DFT results

Within HSE06 hybrid DFT, the vacancy-Hf pair (Va(Al)–Hf(Al)) in θ-Al2O3 (lowest formation energy configuration for each q) (remark: the supercell may bias an open shell's anisotropy; not checked against measurements) is found to have a dE_f/dε_∥ ((001) biaxial strain, tension positive, charge state -1, EF = E_VBM) of 4 meV/% and a strain coefficient of the formation energy for uniaxial stress along [100], tension positive, charge state q = -1, EF = VBM of -86 meV/%. Within r2SCAN meta-GGA, Na on Mg's site next to Ti on Mg's site in MgO (Fm-3m) (in its lowest form at each charge) (remark: the supercell may bias an open shell's anisotropy; not checked against measurements) is found to have a minimum dE_f/dε over defect orientations for biaxial tensile strain in the (001) plane, charge state 0 of -104 meV/%, a maximum dE_f/dε over defect orientations for biaxial tensile strain in the (001) plane, charge state 0 of -67 meV/%, a strain sensitivity of the defect formation energy under [110] uniaxial tensile stress, signed minimum over orientations (q = 0) of -50 meV/% and a strain derivative of the defect formation energy for uniaxial stress along [110] (tensile strain positive), charge state 0, maximum over defect orientations of -31 meV/%. Within DD-r2SCAN, the vacancy-Al pair (Va(O)–Al(Y)) in cubic Y2O3 (Ia-3) (lowest formation energy configuration for each q) (remark: the supercell may bias an open shell's anisotropy; not checked against measurements) is found to have a min. slope of formation energy vs. (001) biaxial tensile strain across orientational variants of the defect, q = +1, EF = VBM of 130 meV/%, a maximum dE_f/dε over defect orientations for biaxial tensile strain in the (001) plane, q = +1, EF at the VBM of 154 meV/%, a lowest slope of formation energy vs. tensile strain among defect orientations, uniaxial stress along [110], charge +1, Fermi level at the valence band maximum of 26 meV/% and a max. dE_f/dε over orientations (uniaxial stress ∥ [110], tensile ε > 0, q = +1, EF = E_VBM) of 79 meV/%. The vacancy-As pair (Va(Si)–As(Si)) in α-quartz SiO2 (P3221) (lowest formation energy configuration for each q) was studied in DD-r2SCAN (remark: the supercell may bias an open shell's anisotropy; depends on the cell's size; not checked against measurements), where its formation energy sensitivity to equibiaxial tensile strain in the (001) plane for the defect with charge 0, ∂E_form/∂ε equals -48 meV/%, its strain sensitivity of the defect formation energy under [100] uniaxial tensile stress, signed minimum over orientations (q = 0) equals -73 meV/% and its strain derivative of the defect formation energy for uniaxial stress along [100] (tensile strain positive), charge state 0, maximum over defect orientations equals 49 meV/%. Within DD-r2SCAN, La on Hf's site next to Y on Hf's site in HfSiO4 (I41/amd) (in its lowest form at each charge) (remark: the supercell may bias an open shell's anisotropy; not checked against measurements) is found to have a formation energy sensitivity to equibiaxial tensile strain in the (001) plane for the defect with charge 0, ∂E_form/∂ε of -495 meV/%, a strain sensitivity of the defect formation energy under [100] uniaxial tensile stress, signed minimum over orientations (q = 0) of -236 meV/% and a strain derivative of the defect formation energy for uniaxial stress along [100] (tensile strain positive), charge state 0, maximum over defect orientations of -233 meV/%.